DFT results

* Ir<sub>3</sub>Si<sub>2</sub> (space group P-3m1): r2SCAN with the coupling to phonons linear specific heat coefficient at the r2SCAN level 2.67 mJ/(mol K²)
* NiCaGeN (space group P4/nmm): r2SCAN with the coupling to phonons linear specific heat coefficient at the r2SCAN level 2.92 mJ/(mol K²)
* Ti<sub>3</sub>ScN<sub>4</sub> (space group R-3m): r2SCAN with the coupling to phonons linear specific heat coefficient at the r2SCAN level 10.13 mJ/(mol K²)
* Hf2NbTe2 (space group I4/mmm): r2SCAN with the coupling to phonons linear specific heat coefficient at the r2SCAN level 7.23 mJ/(mol K²)
* A15 Mo<sub>3</sub>Ge: r2SCAN with the coupling to phonons linear specific heat coefficient at the r2SCAN level 6.63 mJ/(mol K²)